DFT results

formula; symmetry; functional; remark; result
BaCa4Mg; P4/mmm; r²SCAN; -; "density of electronic states g(E) within roughly 0.2 eV on either side of the Fermi level 1.202 states/eV per atom; directionally averaged bare plasma frequency 3.046 eV; basal-plane Drude plasma energy ħω_p 3.230 eV; bare c-axis plasma frequency ω_p,c 2.637 eV; orientationally averaged ρλ figure of merit 20.94 10⁻¹⁶ Ω m²; basal-plane ρλ 19.95 10⁻¹⁶ Ω m²"
Ti4CuGa; I422; TM; -; density of electronic states g(E) within roughly 0.2 eV on either side of the Fermi level 1.331 states/eV per atom
NbB4; P63/mmc; GGA-PBEsol; -; density of electronic states g(E) within roughly 0.2 eV on either side of the Fermi level 0.295 states/eV per atom
CaLaRh2; P4/mmm; HSE; doubtful; "density of electronic states g(E) within roughly 0.2 eV on either side of the Fermi level 0.372 states/eV per atom; Fermi-surface average of v_F 5.764 10⁵ m/s"
Sr2RuGaN; P4/mmm; GGA-PBEsol; -; "density of electronic states g(E) within roughly 0.2 eV on either side of the Fermi level 0.414 states/eV per atom; polycrystalline shear modulus in the Voigt-Reuss-Hill approximation 37.90 GPa; Hill-averaged Young's modulus 97.00 GPa; elastic tensor component C11 125.6 GPa; elastic tensor component C12 7.71 GPa; elastic tensor component C13 38.12 GPa"
Hf2WCu; P4/mmm; vdW-DF-C09; -; "density of electronic states g(E) within roughly 0.2 eV on either side of the Fermi level 0.879 states/eV per atom; Fermi-surface average of v_F 4.057 10⁵ m/s"
PdSnTe; F-43m; PBEsol+SOC; -; "density of electronic states g(E) within roughly 0.2 eV on either side of the Fermi level 0.226 states/eV per atom; Fermi-surface average of v_F 4.179 10⁵ m/s"
TaMo5; P-3m1; GGA-PBEsol; -; "density of electronic states g(E) within roughly 0.2 eV on either side of the Fermi level 0.532 states/eV per atom; polycrystalline shear modulus in the Voigt-Reuss-Hill approximation 117.6 GPa; Hill-averaged Young's modulus 307.8 GPa; elastic tensor component C11 415.6 GPa; elastic tensor component C12 186.3 GPa; elastic tensor component C13 201.7 GPa"